Formula & Space group & Case & Theory & Remark & Result \\
\hline
platinum-electrode MIM stack, Pt(111)/a-SiO2/Pt(111) & - & IF1 & HSE06 & one small model of the interface; run without spin; this method failed its lab check on electron barriers & metal/oxide valence band offset, EF − EV(oxide) 3.58 eV \\
polar Pca2₁ phase of Hf0.5Zr0.5O2 with 6.25 cat.% Ti & - & (111)-oriented film, ε = -1% (biaxial), one Hf15Zr15Ti2O64 special quasirandom structure, monodomain, x1 along the long cell axis, x3 along P referenced to fluorite & PBEsol & not checked against measurements & clamped-film piezoelectric coefficient d33,f along the film normal -2.02 pm/V \\
cubic zirconium(III) nitride (ZrN) & Fm-3m & W diffusing by the vacancy mechanism, substitutional on the Zr site, paired with a Zr vacancy, chemical potentials limited by the elemental phases or spontaneous vacancy formation, competing compounds neglected & optB86b-vdW on r2SCAN geometries & the same calculation in r2SCAN missed its lab check; diffusion in real samples may be far faster & activation energy for diffusion including vacancy formation in the zirconium-rich limit 6.61 eV; activation energy for diffusion including vacancy formation in the nitrogen-rich limit 3.79 eV \\
zinc blende AlN with Cr on 41.7% of the cation sites & - & stress-free, one quasi-random Al28Cr20N48 cell & PBEsol & not checked against measurements; an electronic state is unsure & lattice constant a 4.383 Å \\
pristine Ir(111) & - & F atom (bonded to C; one of 2 alike) of intact adsorbed CF2, 0.98 nm⁻² coverage & r2SCAN on r2SCAN+rVV10 geometries & - & Q_Bader of F (ground state) -0.66 e; Bader atomic charge q(F) in the core-hole final state, hole charge counted 0.01 e; Bader electrons gained by the adsorbate upon core-hole creation (overestimates the charge transfer) 0.64 \\
monoclinic indium gallium zinc oxide (InGaZnO4) & P2/m & Fe_{Ga}, Ga and Zn ordered in rows, charge +1, spin 2, about Cs symmetry, nucleus: Fe with 5 O at 1.81 to 1.98 Å, part of the defect and with the most spin & DD-PBE0 on HSE06 geometries & - & spin density integrated over the atom's Voronoi cell 3.575 electrons \\
a-Al2O3 with an OH site density of 7.2 sites/nm² & - & reaction OH* + MeSO3H → O3SMe* + H2O (MeSO3H = methanesulfonic acid), 1.11 nm² supercell & HSE06-D3(BJ)//r2SCAN+rVV10 & not checked against measurements; one patch of a glass that a learned potential made; the slab has a lower form & reaction energy from the separated reactants to the adsorbed products -1.78 eV; reaction energy to the fully separated products, referenced to the separated reactants -0.49 eV; E_des of the gaseous product 1.29 eV \\
L21 Rh2CuSn & - & - & r2SCAN & not checked against measurements & Sn s contribution to the projected density of states at the Fermi level 1 %; Sn-p fraction of the projected DOS at the Fermi energy 6 % \\
cation-deficient wurtzite Al0.67Sc0.33N with 4.17% of cation sites vacant to compensate Ti on 12.5% of cation sites & - & zero stress, one Al24Sc16Ti6N48 special quasirandom structure (SQS), single-domain & r2SCAN & not checked against measurements & C11 275 GPa; C12 152 GPa; C13 130 GPa; C33 148 GPa; C44 110 GPa \\
bare Mo(110) surface & - & tricarbonyl(cycloheptatriene)molybdenum adsorbed on a full inhibitor layer of bis(dimethylamino)dimethylsilane (bound by SiMe2(NMe2)2 → SiC6H17N2* + ½ H2; 2.0 per nm²), less one molecule per cell,, lateral cell area 1.54 nm², under 10 Pa of gas & transition-state theory on r2SCAN+rVV10 & not checked against measurements; the adsorbed molecule has taken so much charge that it has all but reacted; with estimated vibrations & log10 of the equilibrium fractional coverage by the intact molecule at 250 °C, ignoring reactions 0.0 \\
aqueous reaction of H3PO4 with the Al-silicate model cluster [Al(OH)3-OSi(OH)3]⁻ to break the Al-O bond & - & pathway other than the lowest located, new ligand first coordinates at the metal center, 3 additional waters treated explicitly, 1 molar etchant & ωB97M-V/SMD//B3LYP-D4 & this method missed its lab check; the metal has fewer neighbors than in many solids, so may react far more easily than its film; the metal may hold too few waters; ωB97M-V's barriers on metals are below measured ones; forms with a further bridge, which can be much lower, were left out & largest free energy barrier at 25 °C measured from the reactants or any preceding minimum 44.1 kJ/mol \\
oxygen vacancy near the a-Al2O3/a-InGa3Zn2O8 interface & - & 0.3 Å into the amorphous InGa3Zn2O8 from interface 1, total charge +2, reaction: H in the O vacancy + H on a nearby anion → the vacancy + H2 & r2SCAN + transition-state theory with a kT/h prefactor & one path at one site in one model; not checked against measurements & log10 of the forward rate constant (s⁻¹) from the ZPE-corrected barrier at 125 °C -9.3; log10 of the forward rate constant (s⁻¹) from the ZPE-corrected barrier at 400 °C 0.0; log10(k_rev/s⁻¹) with zero-point energy correction at 125 °C 5.5; log10(k_rev/s⁻¹) with zero-point energy correction at 400 °C 8.8 \\